Computed values

Cd4Hg4S7Se in P3m1 by r2SCAN -> mass per unit volume 6.176 g cm⁻³, avg. NN distance rNN 2.561 Å, lattice parameter along the a axis 4.199 Å, c lattice constant 27.39 Å, Hg-site bond length averaged over the 4 nearest neighbours 2.569 Å